Simulation summary

Compound & Symmetry & System & Theory & Remark & Result \\
\hline
Ba2TiMnSe6 & P-3m1 & - & r²SCAN & not the ground state & unit-cell parameter a 7.050 angstrom; unit-cell parameter c 6.049 angstrom; theoretical density 5.429 g cm⁻³; mean distance to the closest neighbouring atom 2.705 angstrom; d_min(Ti–first shell) 2.552 angstrom; first-shell Ti bond distance (max.) 2.552 angstrom \\
PdTeO3 & P21/m & +1% biaxial strain in the (001) plane & r²SCAN+rVV10 & - & unit-cell parameter a 3.921 angstrom; unit-cell edge length b 6.307 angstrom; unit-cell parameter c 6.330 angstrom; theoretical density 6.122 g cm⁻³; mean distance to the closest neighbouring atom 1.929 angstrom; d_min(Te–first shell) 1.889 angstrom \\
AlGaSe5 & I-4 & at 1.5 GPa & r²SCAN & - & unit-cell parameter a 7.244 angstrom; unit-cell parameter c 6.381 angstrom; theoretical density 4.876 g cm⁻³; mean distance to the closest neighbouring atom 2.448 angstrom; d_min(Al–first shell) 2.411 angstrom; first-shell Al bond distance (max.) 2.411 angstrom \\
LiCuS & F-43m, #216 & - & HSE06 & - & unit-cell parameter a 5.559 angstrom; theoretical density 3.965 g cm⁻³; mean distance to the closest neighbouring atom 2.407 angstrom \\
TaV3Mo4 & Pmmm, #47 & - & r²SCAN & - & unit-cell parameter a 3.109 angstrom; unit-cell edge length b 4.411 angstrom; unit-cell parameter c 8.704 angstrom; theoretical density 9.982 g cm⁻³; mean distance to the closest neighbouring atom 2.640 angstrom \\
TaNbCo6Al4 & I4/mmm & - & r²SCAN & - & unit-cell parameter a 3.937 angstrom; unit-cell parameter c 18.77 angstrom; theoretical density 8.397 g cm⁻³; mean distance to the closest neighbouring atom 2.476 angstrom; d_min(Ta–first shell) 2.671 angstrom; first-shell Ta bond distance (max.) 2.784 angstrom \\
Mg5ZnTe6 & P-31m, #162 & +2% strain applied along the [0001] axis & HSE06 & - & unit-cell parameter a 7.214 angstrom; unit-cell parameter c 6.925 angstrom; theoretical density 5.069 g cm⁻³; mean distance to the closest neighbouring atom 2.946 angstrom; d_min(Zn–first shell) 2.929 angstrom; first-shell Zn bond distance (max.) 2.929 angstrom \\
HfTeSe & C2/m, #12 & - & r²SCAN+D3(BJ) & - & unit-cell parameter a 14.51 angstrom; unit-cell edge length b 3.871 angstrom; unit-cell parameter c 6.681 angstrom; theoretical density 7.535 g cm⁻³; mean distance to the closest neighbouring atom 2.736 angstrom; conventional unit cell angle β 115.2 ° \\
Na2Al2Po3Te & Fmm2, #42 & - & HSE06 & - & unit-cell parameter a 6.971 angstrom; unit-cell edge length b 11.92 angstrom; unit-cell parameter c 11.89 angstrom; theoretical density 5.745 g cm⁻³; mean distance to the closest neighbouring atom 2.891 angstrom; mean interatomic distance between sodium and its 10 nearest neighbouring atoms 3.548 angstrom \\
Nb5Ni & Cmmm & at 20 GPa & r²SCAN & - & unit-cell parameter a 4.422 angstrom; unit-cell edge length b 12.95 angstrom; unit-cell parameter c 3.203 angstrom; theoretical density 9.475 g cm⁻³; mean distance to the closest neighbouring atom 2.643 angstrom; d_min(Ni–first shell) 2.643 angstrom \\
CoNi5 & P4/mmm & - & r²SCAN & - & unit-cell parameter a 2.453 angstrom; unit-cell parameter c 10.52 angstrom; theoretical density 9.244 g cm⁻³; mean distance to the closest neighbouring atom 2.453 angstrom \\
YAlN2 & P3m1, #156 & -3% strain applied along the [1-100] axis & r²SCAN & - & unit-cell parameter a 3.395 angstrom; unit-cell parameter c 5.535 angstrom; theoretical density 4.243 g cm⁻³; mean distance to the closest neighbouring atom 1.963 angstrom; d_min(Al–first shell) 1.852 angstrom; first-shell Al bond distance (max.) 2.065 angstrom \\